Computed values

Task: estimate the Boltzmann equation in r2SCAN result for Li₃Hf₄Ni₄In₃Sn (R3m) (temperature: 300).
Answer: BTE-calculated mean phonon thermal conductivity κph at 300 K using the r²SCAN functional 7.98 W/mK, minimum principal component of κph(300 K) from the BTE at the r²SCAN level 7.86 W/mK, anisotropy factor κ_lat(max)/κ_lat(min) at T = 300 K from the BTE with the r2SCAN meta-GGA 1.05, r2SCAN Boltzmann-equation mean phonon linewidth relative to frequency at 300 K 0.62 % and off-diagonal share of the lattice thermal conductivity at 300 K from r2SCAN Boltzmann transport 1.86 %

Task: estimate the Boltzmann equation in r2SCAN result for Li₂CaO₂ (P3̄m1) (temperature: 300, grain: 20).
Answer: BTE-calculated mean phonon thermal conductivity κph at 300 K using the r²SCAN functional 9.26 W/mK, minimum principal component of κph(300 K) from the BTE at the r²SCAN level 8.34 W/mK, anisotropy factor κ_lat(max)/κ_lat(min) at T = 300 K from the BTE with the r2SCAN meta-GGA 1.17, r2SCAN Boltzmann-equation mean phonon linewidth relative to frequency at 300 K 2.64 %, off-diagonal share of the lattice thermal conductivity at 300 K from r2SCAN Boltzmann transport 3.68 % and r2SCAN orientationally averaged lattice thermal conductivity κ_lat for 20 nm grains at 300 K 4.6 W/mK

Q: What does Boltzmann equation in r2SCAN give for RbZn2InO4 (R-3m) (temperature: 300)?
A: The BTE-calculated mean phonon thermal conductivity κph at 300 K using the r²SCAN functional is 11.67 W/mK, the lattice thermal conductivity along the least conductive direction at 300 K (r2SCAN) is 8.35 W/mK, the r2SCAN anisotropy ratio (max/min) of the lattice thermal conductivity κL at 300 K is 1.6, the average frequency-normalised phonon broadening at 300 K at the r2SCAN level is 1.9 % and the off-diagonal share of the lattice thermal conductivity at 300 K from r2SCAN Boltzmann transport is 1.94 %.

Task: estimate the Boltzmann equation in r2SCAN result for BeCdSi₂P₄ (I4̄).
Answer: BTE-calculated mean phonon thermal conductivity κph at 300 K using the r²SCAN functional 20.32 W/mK, minimum principal component of κph(300 K) from the BTE at the r²SCAN level 19.71 W/mK, anisotropy factor κ_lat(max)/κ_lat(min) at T = 300 K from the BTE with the r2SCAN meta-GGA 1.05, r2SCAN Boltzmann-equation mean phonon linewidth relative to frequency at 300 K 0.43 % and off-diagonal share of the lattice thermal conductivity at 300 K from r2SCAN Boltzmann transport 0.34 %

Q: What does Boltzmann equation in r2SCAN give for Rb2BaPb2UO9 (P-3c1) (temperature: 300)?
A: The BTE-calculated mean phonon thermal conductivity κph at 300 K using the r²SCAN functional is 2.98 W/mK, the minimum principal component of κph(300 K) from the BTE at the r²SCAN level is 2.92 W/mK, the anisotropy factor κ_lat(max)/κ_lat(min) at T = 300 K from the BTE with the r2SCAN meta-GGA is 1.05, the r2SCAN Boltzmann-equation mean phonon linewidth relative to frequency at 300 K is 3.81 % and the off-diagonal share of the lattice thermal conductivity at 300 K from r2SCAN Boltzmann transport is 23.80 %.

Task: estimate the Boltzmann equation in r2SCAN result for Zn₃Sb₂Se₆ (I4̄3m) (temperature: 300).
Answer: BTE-calculated mean phonon thermal conductivity κph at 300 K using the r²SCAN functional 3.33 W/mK, minimum principal component of κph(300 K) from the BTE at the r²SCAN level 3.33 W/mK, anisotropy factor κ_lat(max)/κ_lat(min) at T = 300 K from the BTE with the r2SCAN meta-GGA 1.00, r2SCAN Boltzmann-equation mean phonon linewidth relative to frequency at 300 K 0.80 % and off-diagonal share of the lattice thermal conductivity at 300 K from r2SCAN Boltzmann transport 4.00 %

Q: What does Boltzmann equation in r2SCAN give for ilmenite-type ZnGeO3 (R-3) (temperature: 300, grain: 20)?
A: The BTE-calculated mean phonon thermal conductivity κph at 300 K using the r²SCAN functional is 10.06 W/mK, the minimum principal component of κph(300 K) from the BTE at the r²SCAN level is 7.62 W/mK, the anisotropy factor κ_lat(max)/κ_lat(min) at T = 300 K from the BTE with the r2SCAN meta-GGA is 1.48, the r2SCAN Boltzmann-equation mean phonon linewidth relative to frequency at 300 K is 1.77 %, the off-diagonal share of the lattice thermal conductivity at 300 K from r2SCAN Boltzmann transport is 3.63 % and the r2SCAN orientationally averaged lattice thermal conductivity κ_lat for 20 nm grains at 300 K is 3.9 W/mK.

Q: What does Boltzmann equation in r2SCAN+rVV10 give for Cs₂Si₂Te₅ (P2₁3) (temperature: 300)?
A: The BTE-calculated mean phonon thermal conductivity κph at 300 K using the r²SCAN functional is 0.20 W/mK, the minimum principal component of κph(300 K) from the BTE at the r²SCAN level is 0.20 W/mK, the anisotropy factor κ_lat(max)/κ_lat(min) at T = 300 K from the BTE with the r2SCAN meta-GGA is 1.00 and the mean phonon Γ/ω (r2SCAN+vdW, 300 K) is 5.0 %.

Q: What does Boltzmann equation in r2SCAN+rVV10 give for InGaTe2 (R3m) (temperature: 300)?
A: The BTE-calculated mean phonon thermal conductivity κph at 300 K using the r²SCAN functional is 6.03 W/mK, the minimum principal component of κph(300 K) from the BTE at the r²SCAN level is 1.25 W/mK, the anisotropy factor κ_lat(max)/κ_lat(min) at T = 300 K from the BTE with the r2SCAN meta-GGA is 6.76, the r2SCAN Boltzmann-equation mean phonon linewidth relative to frequency at 300 K is 0.92 % and the off-diagonal share of the lattice thermal conductivity at 300 K from r2SCAN Boltzmann transport is 0.33 %.

Q: What does Boltzmann equation in r2SCAN+rVV10 give for ordered Ga₀.₅Al₀.₅Te (R3m) (temperature: 300)?
A: The BTE-calculated mean phonon thermal conductivity κph at 300 K using the r²SCAN functional is 13.14 W/mK, the minimum principal component of κph(300 K) from the BTE at the r²SCAN level is 1.68 W/mK, the anisotropy factor κ_lat(max)/κ_lat(min) at T = 300 K from the BTE with the r2SCAN meta-GGA is 11.22, the r2SCAN Boltzmann-equation mean phonon linewidth relative to frequency at 300 K is 0.82 % and the off-diagonal share of the lattice thermal conductivity at 300 K from r2SCAN Boltzmann transport is 0.15 %.

Task: estimate the Boltzmann equation in r2SCAN result for Na₂ZnPbSn₄ (P1) (temperature: 300).
Answer: BTE-calculated mean phonon thermal conductivity κph at 300 K using the r²SCAN functional 0.75 W/mK, minimum principal component of κph(300 K) from the BTE at the r²SCAN level 0.70 W/mK, anisotropy factor κ_lat(max)/κ_lat(min) at T = 300 K from the BTE with the r2SCAN meta-GGA 1.14, r2SCAN Boltzmann-equation mean phonon linewidth relative to frequency at 300 K 4.40 % and off-diagonal share of the lattice thermal conductivity at 300 K from r2SCAN Boltzmann transport 21.00 %

Q: What does Boltzmann equation in r2SCAN give for Ba₃Pd₂S (Cmmm) (temperature: 300) (remark: without scattering by electrons; metallic, and in good metals electrons carry most of the heat; the lattice part leaves out scattering by electrons, so may be too high)?
A: The BTE-calculated mean phonon thermal conductivity κph at 300 K using the r²SCAN functional is 0.93 W/mK, the minimum principal component of κph(300 K) from the BTE at the r²SCAN level is 0.56 W/mK and the anisotropy factor κ_lat(max)/κ_lat(min) at T = 300 K from the BTE with the r2SCAN meta-GGA is 2.01.

Task: estimate the Boltzmann equation in r2SCAN result for HgAs₂ (P4₁2₁2) (temperature: 300).
Answer: BTE-calculated mean phonon thermal conductivity κph at 300 K using the r²SCAN functional 0.56 W/mK, minimum principal component of κph(300 K) from the BTE at the r²SCAN level 0.53 W/mK, anisotropy factor κ_lat(max)/κ_lat(min) at T = 300 K from the BTE with the r2SCAN meta-GGA 1.18, r2SCAN Boltzmann-equation mean phonon linewidth relative to frequency at 300 K 4.62 % and off-diagonal share of the lattice thermal conductivity at 300 K from r2SCAN Boltzmann transport 17.49 %

Task: estimate the Boltzmann equation in r2SCAN result for CsHgGaTe₃ (C2/c) (temperature: 300).
Answer: BTE-calculated mean phonon thermal conductivity κph at 300 K using the r²SCAN functional 0.28 W/mK, minimum principal component of κph(300 K) from the BTE at the r²SCAN level 0.16 W/mK, anisotropy factor κ_lat(max)/κ_lat(min) at T = 300 K from the BTE with the r2SCAN meta-GGA 2.24, average frequency-normalised phonon broadening at 300 K at the r2SCAN level 7.1 % and off-diagonal share of κ_lat at 300 K with the r2SCAN meta-GGA 44 %

Task: estimate the Boltzmann equation in r2SCAN+rVV10 result for K₄Sn₂Sb₂BrCl (R3m) (temperature: 300).
Answer: BTE-calculated mean phonon thermal conductivity κph at 300 K using the r²SCAN functional 1.36 W/mK, minimum principal component of κph(300 K) from the BTE at the r²SCAN level 0.85 W/mK, anisotropy factor κ_lat(max)/κ_lat(min) at T = 300 K from the BTE with the r2SCAN meta-GGA 1.89, r2SCAN Boltzmann-equation mean phonon linewidth relative to frequency at 300 K 3.29 % and off-diagonal share of the lattice thermal conductivity at 300 K from r2SCAN Boltzmann transport 11.15 %

Task: estimate the Boltzmann equation in r2SCAN result for CeHfSbO₆ (P312) (temperature: 300) (remark: without scattering by spins).
Answer: BTE-calculated mean phonon thermal conductivity κph at 300 K using the r²SCAN functional 7.25 W/mK, lattice thermal conductivity along the least conductive direction at 300 K (r2SCAN) 5.70 W/mK and anisotropy factor κ_lat(max)/κ_lat(min) at T = 300 K from the BTE with the r2SCAN meta-GGA 1.41

Task: estimate the Boltzmann equation in r2SCAN+rVV10 result for MoSeS (P3̄m1) (temperature: 300).
Answer: BTE-calculated mean phonon thermal conductivity κph at 300 K using the r²SCAN functional 45.87 W/mK, minimum principal component of κph(300 K) from the BTE at the r²SCAN level 1.11 W/mK, ratio of the largest to the smallest principal lattice thermal conductivity at 300 K in r2SCAN with van der Waals interactions 61.4, mean phonon Γ/ω (r2SCAN+vdW, 300 K) 0.2 % and off-diagonal share of the lattice thermal conductivity at 300 K from r2SCAN Boltzmann transport 0.00 %

Q: What does Boltzmann equation in r2SCAN+rVV10 give for Cs₂Ba₄Zn₅Sn₂₉ (R3) (temperature: 300)?
A: The BTE-calculated mean phonon thermal conductivity κph at 300 K using the r²SCAN functional is 0.55 W/mK, the minimum principal component of κph(300 K) from the BTE at the r²SCAN level is 0.54 W/mK, the anisotropy factor κ_lat(max)/κ_lat(min) at T = 300 K from the BTE with the r2SCAN meta-GGA is 1.03, the mean phonon Γ/ω (r2SCAN+vdW, 300 K) is 4.0 % and the proportion of κ_lat due to interband phonon tunnelling at 300 K (r2SCAN with vdW interactions) is 26 %.

Q: What does Boltzmann equation in r2SCAN+rVV10 give for ZrBr2 (P63/mmc) (temperature: 300)?
A: The BTE-calculated mean phonon thermal conductivity κph at 300 K using the r²SCAN functional is 14.77 W/mK, the minimum principal component of κph(300 K) from the BTE at the r²SCAN level is 1.50 W/mK, the anisotropy factor κ_lat(max)/κ_lat(min) at T = 300 K from the BTE with the r2SCAN meta-GGA is 14.31, the r2SCAN Boltzmann-equation mean phonon linewidth relative to frequency at 300 K is 0.51 % and the off-diagonal share of the lattice thermal conductivity at 300 K from r2SCAN Boltzmann transport is 0.16 %.

Task: estimate the Boltzmann equation in r2SCAN result for Mg2GeO4 (Fd-3m) (temperature: 300, grain: 20).
Answer: BTE-calculated mean phonon thermal conductivity κph at 300 K using the r²SCAN functional 33.72 W/mK, minimum principal component of κph(300 K) from the BTE at the r²SCAN level 33.72 W/mK, anisotropy factor κ_lat(max)/κ_lat(min) at T = 300 K from the BTE with the r2SCAN meta-GGA 1.00, r2SCAN Boltzmann-equation mean phonon linewidth relative to frequency at 300 K 0.76 %, off-diagonal share of the lattice thermal conductivity at 300 K from r2SCAN Boltzmann transport 1.92 % and r2SCAN orientationally averaged lattice thermal conductivity κ_lat for 20 nm grains at 300 K 9 W/mK

Task: estimate the Boltzmann equation in r2SCAN result for BaPb₃Dy₂Ta₂O₁₂ (P2₁) (temperature: 300).
Answer: BTE-calculated mean phonon thermal conductivity κph at 300 K using the r²SCAN functional 1.08 W/mK, minimum principal component of κph(300 K) from the BTE at the r²SCAN level 0.98 W/mK, anisotropy factor κ_lat(max)/κ_lat(min) at T = 300 K from the BTE with the r2SCAN meta-GGA 1.21, average frequency-normalised phonon broadening at 300 K at the r2SCAN level 5.2 % and off-diagonal share of κ_lat at 300 K with the r2SCAN meta-GGA 55 %

Task: estimate the Boltzmann equation in r2SCAN+rVV10 result for Ba₃CaCe₃ThAs₈ (R3̄m) (temperature: 300).
Answer: BTE-calculated mean phonon thermal conductivity κph at 300 K using the r²SCAN functional 4.49 W/mK, minimum principal component of κph(300 K) from the BTE at the r²SCAN level 4.08 W/mK, anisotropy factor κ_lat(max)/κ_lat(min) at T = 300 K from the BTE with the r2SCAN meta-GGA 1.30, r2SCAN Boltzmann-equation mean phonon linewidth relative to frequency at 300 K 0.76 % and off-diagonal share of the lattice thermal conductivity at 300 K from r2SCAN Boltzmann transport 3.97 %

Task: estimate the Boltzmann equation in r2SCAN+rVV10 result for ordered GeAs₁.₅P₀.₅ (Pmm2) (temperature: 300) (remark: relaxed again to a c axis 11% shorter than its try's).
Answer: BTE-calculated mean phonon thermal conductivity κph at 300 K using the r²SCAN functional 9.19 W/mK, minimum principal component of κph(300 K) from the BTE at the r²SCAN level 3.13 W/mK, anisotropy factor κ_lat(max)/κ_lat(min) at T = 300 K from the BTE with the r2SCAN meta-GGA 4.47, r2SCAN Boltzmann-equation mean phonon linewidth relative to frequency at 300 K 0.51 % and off-diagonal share of the lattice thermal conductivity at 300 K from r2SCAN Boltzmann transport 1.26 %

Task: estimate the Boltzmann equation in r2SCAN result for ZnGaAsS (R3m) (temperature: 300, grain: 20).
Answer: BTE-calculated mean phonon thermal conductivity κph at 300 K using the r²SCAN functional 19.72 W/mK, minimum principal component of κph(300 K) from the BTE at the r²SCAN level 19.45 W/mK, anisotropy factor κ_lat(max)/κ_lat(min) at T = 300 K from the BTE with the r2SCAN meta-GGA 1.02, r2SCAN Boltzmann-equation mean phonon linewidth relative to frequency at 300 K 1.43 %, off-diagonal share of the lattice thermal conductivity at 300 K from r2SCAN Boltzmann transport 0.61 % and r2SCAN orientationally averaged lattice thermal conductivity κ_lat for 20 nm grains at 300 K 3.82 W/mK

Task: estimate the Boltzmann equation in r2SCAN result for Na₂GaAlSn₄ (P2₁) (temperature: 300).
Answer: BTE-calculated mean phonon thermal conductivity κph at 300 K using the r²SCAN functional 1.18 W/mK, minimum principal component of κph(300 K) from the BTE at the r²SCAN level 1.03 W/mK, anisotropy factor κ_lat(max)/κ_lat(min) at T = 300 K from the BTE with the r2SCAN meta-GGA 1.31, r2SCAN Boltzmann-equation mean phonon linewidth relative to frequency at 300 K 2.80 % and off-diagonal share of the lattice thermal conductivity at 300 K from r2SCAN Boltzmann transport 10.06 %

Task: estimate the Boltzmann equation in r2SCAN result for CsInSb₄ (Pnma) (temperature: 300).
Answer: BTE-calculated mean phonon thermal conductivity κph at 300 K using the r²SCAN functional 1.23 W/mK, minimum principal component of κph(300 K) from the BTE at the r²SCAN level 0.50 W/mK, anisotropy factor κ_lat(max)/κ_lat(min) at T = 300 K from the BTE with the r2SCAN meta-GGA 5.21, r2SCAN Boltzmann-equation mean phonon linewidth relative to frequency at 300 K 1.09 % and off-diagonal share of the lattice thermal conductivity at 300 K from r2SCAN Boltzmann transport 6.49 %

Task: estimate the Boltzmann equation in r2SCAN result for YScTe₂Se₂ (P2₁) (temperature: 300).
Answer: BTE-calculated mean phonon thermal conductivity κph at 300 K using the r²SCAN functional 0.79 W/mK, minimum principal component of κph(300 K) from the BTE at the r²SCAN level 0.56 W/mK, anisotropy factor κ_lat(max)/κ_lat(min) at T = 300 K from the BTE with the r2SCAN meta-GGA 1.83, r2SCAN Boltzmann-equation mean phonon linewidth relative to frequency at 300 K 5.00 % and off-diagonal share of the lattice thermal conductivity at 300 K from r2SCAN Boltzmann transport 21.24 %

Task: estimate the Boltzmann equation in r2SCAN result for h-MgO (temperature: 300).
Answer: BTE-calculated mean phonon thermal conductivity κph at 300 K using the r²SCAN functional 81.66 W/mK, lattice thermal conductivity along the least conductive direction at 300 K (r2SCAN) 58.5 W/mK, anisotropy factor κ_lat(max)/κ_lat(min) at T = 300 K from the BTE with the r2SCAN meta-GGA 2.19, r2SCAN Boltzmann-equation mean phonon linewidth relative to frequency at 300 K 0.70 % and off-diagonal share of the lattice thermal conductivity at 300 K from r2SCAN Boltzmann transport 0.36 %
In experiments on MgO (cubic, Fm-3m), the thermal conductivity is 37.7 W/(m K) (311 K).

Task: estimate the Boltzmann equation in r2SCAN result for ZnGeN₂ (Pmc2₁) (temperature: 300, grain: 20).
Answer: BTE-calculated mean phonon thermal conductivity κph at 300 K using the r²SCAN functional 72.29 W/mK, minimum principal component of κph(300 K) from the BTE at the r²SCAN level 59.83 W/mK, anisotropy factor κ_lat(max)/κ_lat(min) at T = 300 K from the BTE with the r2SCAN meta-GGA 1.41, r2SCAN Boltzmann-equation mean phonon linewidth relative to frequency at 300 K 0.60 %, off-diagonal share of the lattice thermal conductivity at 300 K from r2SCAN Boltzmann transport 0.00 % and r2SCAN orientationally averaged lattice thermal conductivity κ_lat for 20 nm grains at 300 K 9.4 W/mK

Q: What does Boltzmann equation in r2SCAN give for ZrTa₂O₇ (C2) (temperature: 300)?
A: The BTE-calculated mean phonon thermal conductivity κph at 300 K using the r²SCAN functional is 8.09 W/mK, the lattice thermal conductivity along the least conductive direction at 300 K (r2SCAN) is 3.57 W/mK, the r2SCAN anisotropy ratio (max/min) of the lattice thermal conductivity κL at 300 K is 2.9, the average frequency-normalised phonon broadening at 300 K at the r2SCAN level is 2.5 % and the off-diagonal share of the lattice thermal conductivity at 300 K from r2SCAN Boltzmann transport is 6.70 %.

Task: estimate the Boltzmann equation in r2SCAN result for Ba₂SiAs₄ (I4̄2d) (temperature: 300).
Answer: BTE-calculated mean phonon thermal conductivity κph at 300 K using the r²SCAN functional 1.22 W/mK, minimum principal component of κph(300 K) from the BTE at the r²SCAN level 1.11 W/mK, anisotropy factor κ_lat(max)/κ_lat(min) at T = 300 K from the BTE with the r2SCAN meta-GGA 1.15, r2SCAN Boltzmann-equation mean phonon linewidth relative to frequency at 300 K 2.28 % and off-diagonal share of the lattice thermal conductivity at 300 K from r2SCAN Boltzmann transport 12.03 %

Task: estimate the Boltzmann equation in r2SCAN+rVV10 result for W₃MoTe₂Se₆ (R3m) (temperature: 300).
Answer: BTE-calculated mean phonon thermal conductivity κph at 300 K using the r²SCAN functional 18.74 W/mK, minimum principal component of κph(300 K) from the BTE at the r²SCAN level 2.04 W/mK, anisotropy factor κ_lat(max)/κ_lat(min) at T = 300 K from the BTE with the r2SCAN meta-GGA 13.28, r2SCAN Boltzmann-equation mean phonon linewidth relative to frequency at 300 K 0.30 % and off-diagonal share of the lattice thermal conductivity at 300 K from r2SCAN Boltzmann transport 0.00 %